First-principles data

formula & system & theory & remark & mean size of the quadrupole coupling C_Q of ¹⁷O (over all) [MHz] & mean size of the quadrupole coupling C_Q of ¹⁷O (over the 67 bonded to 3 metals) [MHz] & mean size of the quadrupole coupling C_Q of ¹⁷O (over the 29 bonded to 4 metals) [MHz] \\
\hline
low-density a-InGaZnO$_4$ (ρ = 5.24 g/cm³) & 96 O atoms, undefected host, quenched structure no. 7 & HSE06 on r²SCAN geometries & such values missed their lab check; a learned potential made the glass & 4.38 & 5.09 & 2.75 \\